Calculations on interstitial H in Ta4N5 (I4/m) (another low site, H next to 1 N, 1.22 Å from the nearest ideal N site) with r²SCAN yield a shortest hydrogen-nitrogen distance of 1.04 Å.